Computed values

Crystal  Case  Method  Remark  Result
bare Co(0001)  reaction C4H9S* → C4H9* + S* at a full inhibitor layer of butanethiol (bound by BuSH → C4H9S* + ½ H2; 6.1 per nm²), 1.47 nm² cell  transition-state theory on optB88-vdW//r2SCAN+rVV10  r2SCAN+rVV10 missed its lab check on layers' densities and losses; other bonds change too; the products may lie far above their lowest places; with estimated vibrations  decadic logarithm of the reverse reaction rate constant, k in s⁻¹, at 250 °C 12.3
NH$_{2}$/NH-terminated amorphous Si$_{3}$N$_{4}$ (4.3 NH$_{2}$/nm², 4.3 NH/nm²)  reaction N-H* + HfCl4 → N-HfCl3* + HCl at a full inhibitor layer of (3-aminopropyl)triethoxysilane (bound by APTES → SiC9H22NO3* + H*; 1.7 per nm²), in-plane cell area 1.16 nm², pressure of the gas 10 Pa  transition-state theory on HSE06-D3(BJ)//r2SCAN+rVV10  not checked against measurements; its edge-sharing tetrahedra may be unusually reactive; one patch of a glass that a learned potential made; other bonds change too; the reference layer relaxed to a lower form; the slab has a lower form; with estimated vibrations  decadic logarithm of the reverse reaction rate constant, k in s⁻¹, at 250 °C 9.0; Arrhenius desorption energy E$_{des}$ of the gaseous product, T = 250 °C 0.79 eV; decadic logarithm of the rate constant for release of the gaseous product from the surface in s⁻¹ at 250 °C 8.1
(2×1)-O/W(110) with 1/2 ML of O at 3-fold sites  reaction C3H9Si* → CH3* + C2H6Si* at a full inhibitor layer of (dimethylamino)trimethylsilane (bound by SiMe3(NMe2) → SiC3H9* + C2H6N*; 1.2 per nm²), 1.70 nm² surface unit cell  transition-state theory on optB88-vdW//r2SCAN+rVV10  r2SCAN+rVV10 missed its lab check on layers' densities and losses; the products may lie far above their lowest places; with estimated vibrations  decadic logarithm of the reverse reaction rate constant, k in s⁻¹, at 250 °C 2.5
bare Cu(111)  reaction 2 PC8H18O3* → PC8H18O2* + PC8H17O3* + HO* at a full inhibitor layer of octylphosphonic acid (bound by OctPO3H2 → PC8H18O3* + ½ H2; 5.4 per nm²), 1.48 nm² cell  transition-state theory on rev-vdW-DF2//r2SCAN+rVV10  r2SCAN+rVV10 missed its lab check on layers' densities and losses; a lower path may exist; other bonds change too; the products may lie far above their lowest places; with estimated vibrations  decadic logarithm of the reverse reaction rate constant, k in s⁻¹, at 250 °C 8.9
OH-covered Cu$_{2}$O(100) (5.6 bridging OH per nm²), a model for native Cu oxide  reaction [C4H9S]* + MoCl5 → Cl* + [C4H9S]MoCl4 at a full inhibitor layer of butanethiol (bound by BuSH + OH* → C4H9S* + H2O; 5.6 per nm²), in-plane cell area 1.43 nm², pressure of the gas 10 Pa  transition-state theory on HSE06-D3(BJ)//r2SCAN+rVV10  not checked against measurements; a higher saddle may lie on the way; a surface atom is drawn up, over an unknown barrier; from a constrained structure, not a true saddle; includes a rearrangement of the surface; its electronic state is in doubt; other bonds change too; the top may be a constrained point on the way into the layer; with estimated vibrations  decadic logarithm of the reverse reaction rate constant, k in s⁻¹, at 400 °C 4.2
clean TiN (100) facet  reaction GaMe3 → C3H8Ga* + H* (by C-H scission, on the surface's metal atoms; GaMe3 = trimethylgallium) at a full inhibitor layer of aniline (bound by aniline → C6H6N* + ½ H2; 4.5 per nm²), in-plane cell area 1.78 nm², pressure of the gas 10 Pa  transition-state theory on r2SCAN+rVV10  not checked against measurements; from a constrained structure, not a true saddle; other bonds change too; with estimated vibrations  decadic logarithm of the reverse reaction rate constant, k in s⁻¹, at 250 °C 11.5
Ru(10-10) (clean surface)  reaction MoOCl4 → MoOCl3* + Cl*, in-plane cell area 0.92 nm², pressure of the gas 10 Pa  transition-state theory on r2SCAN+rVV10  this method missed its lab check on sticking probabilities; other bonds change too; r2SCAN+rVV10's magnetism here may be an artefact  decadic logarithm of the reverse reaction rate constant, k in s⁻¹, at 250 °C 2.1; decadic logarithm of the reaction probability per incident molecule at 250 °C 0.0
amorphous SiO$_{2}$ with 4.1×10¹⁴ OH/cm²  reaction [C8H17O3P]H* + Hf(NMe2)4 → [C8H17O3P]Hf(NMe2)3* + HNMe2 (Hf(NMe2)4 = tetrakis(dimethylamido)hafnium) at a full inhibitor layer of octylphosphonic acid (bound by OctPO3H2 + OH* → PC8H18O3* + H2O; 4.1 per nm²), in-plane cell area 1.45 nm², pressure of the gas 10 Pa  transition-state theory on r2SCAN+rVV10  not checked against measurements; a product has no bond to the surface, and might desorb; one patch of a glass that a learned potential made; the slab has a lower form; with estimated vibrations  decadic logarithm of the reverse reaction rate constant, k in s⁻¹, at 250 °C 11.5
distorted cubic TaN(100), bare  reaction C4H12NSi* → CH3* + C3H9NSi* at a full inhibitor layer of bis(dimethylamino)dimethylsilane (bound by SiMe2(NMe2)2 → SiC4H12N* + C2H6N*; 1.3 per nm²), 1.54 nm² surface unit cell  transition-state theory on r2SCAN+rVV10  this method missed its lab check on layers' densities and losses; a structure isn't fully relaxed; its electronic state is in doubt; the ideal slab's distortion is peculiar to this cell; the products may lie far above their lowest places; with estimated vibrations  decadic logarithm of the reverse reaction rate constant, k in s⁻¹, at 250 °C 1.4
hydroxylated monoclinic ZrO2(-111), with 4.5 bridging OH per nm²  reaction [C2H5O]* + MoCl5 → Cl* + [C2H5O]MoCl4 at a full inhibitor layer of ethanol (bound by EtOH + OH* → C2H5O* + H2O; 4.5 per nm²), 1.33 nm² cell, gas at 10 Pa  transition-state theory on rev-vdW-DF2//r2SCAN+rVV10  not checked against measurements; from a constrained structure, not a true saddle; in the adsorbed product the ligand only bridges to the surface; the top may be a constrained point on the way into the layer; with estimated vibrations  decadic logarithm of the reverse reaction rate constant, k in s⁻¹, at 400 °C 2.3
Mo(110) (clean surface)  reaction C12H28NSi* → CH2* + C11H26NSi* at a full inhibitor layer of (dimethylamino)dimethyl(octyl)silane (bound by SiMe2(nOct)(NMe2) → SiC12H28N* + ½ H2; 2.6 per nm²), 1.54 nm² surface unit cell  transition-state theory on optB88-vdW//r2SCAN+rVV10  r2SCAN+rVV10 missed its lab check on layers' densities and losses; an unconfirmed saddle; the products may lie far above their lowest places; with estimated vibrations  decadic logarithm of the reverse reaction rate constant, k in s⁻¹, at 250 °C 8.3
GaN(0001) with θ(OH) = 0.75 and θ(H$_{2}$O) = 0.25 per top-layer Ga atom  reaction O-H* + Hf(NMe2)4 → O-Hf(NMe2)3* + HNMe2 (with further changes of bonds; Hf(NMe2)4 = tetrakis(dimethylamido)hafnium), in-plane cell area 1.05 nm², pressure of the gas 10 Pa  transition-state theory on r2SCAN+rVV10  this method missed its lab check on sticking probabilities; a lower path may exist; a lower, reacted state exists; other bonds change too; the polar slab has an unscreened field; the slab has a lower form  decadic logarithm of the reverse reaction rate constant, k in s⁻¹, at 250 °C 0.0
bare Si-Co-Si-terminated CoSi$_{2}$(111) surface  reaction Hf(NMe2)4 → C8H23HfN4* + H* (by C-H scission; Hf(NMe2)4 = tetrakis(dimethylamido)hafnium) at a full inhibitor layer of butanethiol (bound by BuSH → C4H9S* + H*; 3.6 per nm²), in-plane cell area 1.10 nm², pressure of the gas 10 Pa  transition-state theory on optB88-vdW//r2SCAN+rVV10  not checked against measurements; a product has no bond to the surface, and might desorb; from a constrained structure, not a true saddle; with estimated vibrations  decadic logarithm of the reverse reaction rate constant, k in s⁻¹, at 250 °C 7.8
amorphous Al$_{2}$O$_{3}$ with 7.2×10¹⁴ OH/cm²  reaction O-H* + MoO2(acac)2 → O-MoO2(acac)* + Hacac (MoO2(acac)2 = bis(acetylacetonato)dioxomolybdenum) at a full inhibitor layer of bis(dimethylamino)dimethylsilane (bound by SiMe2(NMe2)2 + H* → SiC4H12N* + C2H7N; 1.8 per nm²), in-plane cell area 1.11 nm², pressure of the gas 10 Pa  transition-state theory on r2SCAN+rVV10  not checked against measurements; a higher saddle may lie on the way; an unconfirmed saddle; one patch of a glass that a learned potential made; the slab has a lower form; with estimated vibrations  decadic logarithm of the reverse reaction rate constant, k in s⁻¹, at 250 °C -1.0; decadic logarithm of the reaction probability per incident molecule at 250 °C -9.7
disordered RuO$_{2}$ layer on Ru(0001), with 3.8 OH per nm² (a model of ruthenium's native oxide)  reaction CoCp2 → C10H9Co* + H* (by C-H scission, and then H2O leaves to the gas, taking the surface's OH with it; CoCp2 = bis(cyclopentadienyl)cobalt), in-plane cell area 1.57 nm², pressure of the gas 10 Pa  transition-state theory on r2SCAN+rVV10  this method missed its lab check on sticking probabilities; one patch of a glass that a learned potential made  decadic logarithm of the reverse reaction rate constant, k in s⁻¹, at 250 °C 9.5; decadic logarithm of the reaction probability per incident molecule at 250 °C 0.0
model native oxide of Mo: a-MoO$_{3}$, 4.1 OH nm⁻²  reaction Ru(tmm)(CO)3 → Ru(tmm)(CO)2* + CO (Ru(tmm)(CO)3 = tricarbonyl(trimethylenemethane)ruthenium) at a full inhibitor layer of 3-hexyne (bound by hexyne + H* → C6H11*; 2.7 per nm²), less one molecule per cell,, in-plane cell area 1.46 nm², pressure of the gas 10 Pa  transition-state theory on HSE06-D3(BJ)//r2SCAN+rVV10  not checked against measurements; an unconfirmed saddle; one patch of a glass that a learned potential made; with estimated vibrations  decadic logarithm of the reverse reaction rate constant, k in s⁻¹, at 250 °C 10.7; decadic logarithm of the reaction probability per incident molecule at 250 °C -16.4
amorphous HfO$_{2}$ with 6.7×10¹⁴ OH/cm²  reaction MoCl5 → MoCl4* + Cl* at a full inhibitor layer of acetylacetone (enol) (bound by Hacac + OH* → C5H7O2* + H2O; 3.3 per nm²), less one molecule per cell,, in-plane cell area 1.19 nm², pressure of the gas 10 Pa  transition-state theory on r2SCAN+rVV10  not checked against measurements; from a constrained structure, not a true saddle; one patch of a glass that a learned potential made; other bonds change too; the inhibitors move aside, over an unknown barrier; the top may be a constrained point on the way into the layer; with estimated vibrations  decadic logarithm of the reverse reaction rate constant, k in s⁻¹, at 400 °C 3.0
hydroxyl-covered hexagonal La$_{2}$O$_{3}$(0001) (OH coverage 10.0 nm⁻²)  reaction O-H* + HfCp(NMe2)3 → O-Hf(C5H5)(NMe2)2* + HNMe2 (HfCp(NMe2)3 = (cyclopentadienyl)tris(dimethylamido)hafnium), in-plane cell area 1.20 nm², pressure of the gas 10 Pa  transition-state theory on optB88-vdW//r2SCAN+rVV10  r2SCAN+rVV10 missed its lab check on sticking probabilities; the slab has a lower form; the surface has many forms, and lower ones may exist  decadic logarithm of the reverse reaction rate constant, k in s⁻¹, at 250 °C 4.6; decadic logarithm of the reaction probability per incident molecule at 250 °C -0.1
bare Rh(111)  reaction Ru(EtCp)2 → C14H17Ru* + H* (by C-H scission; Ru(EtCp)2 = bis(ethylcyclopentadienyl)ruthenium) at a full inhibitor layer of (dimethylamino)trimethylsilane (bound by SiMe3(NMe2) → SiC5H14N* + ½ H2; 2.0 per nm²), less one molecule per cell,, 0.99 nm² cell, gas at 10 Pa  transition-state theory on rev-vdW-DF2//r2SCAN+rVV10  not checked against measurements; its electronic state is in doubt; r2SCAN+rVV10's magnetism here may be an artefact; with estimated vibrations  decadic logarithm of the reverse reaction rate constant, k in s⁻¹, at 250 °C 6.2; decadic logarithm of the reaction probability per incident molecule at 250 °C -1.7
bare TiSi$_{2}$ (C54) (001)  reaction Ru(acac)3 → C15H20O6Ru* + H* (by C-H scission; Ru(acac)3 = tris(acetylacetonato)ruthenium), in-plane cell area 1.57 nm², pressure of the gas 10 Pa  transition-state theory on r2SCAN+rVV10  this method missed its lab check on sticking probabilities; crowded by its periodic images; other bonds change too; the slab has a lower form  decadic logarithm of the reverse reaction rate constant, k in s⁻¹, at 250 °C 12.2; decadic logarithm of the reaction probability per incident molecule at 250 °C 0.0
bare W$_{2}$N(001) with the tetragonal β-Mo$_{2}$N structure  reaction HfCl4 → HfCl3* + Cl*, in-plane cell area 1.46 nm², pressure of the gas 10 Pa  transition-state theory on rev-vdW-DF2//r2SCAN+rVV10  this method missed its lab check on sticking probabilities; a structure isn't fully relaxed; its electronic state is in doubt; the slab has a lower form  decadic logarithm of the reverse reaction rate constant, k in s⁻¹, at 250 °C 11.4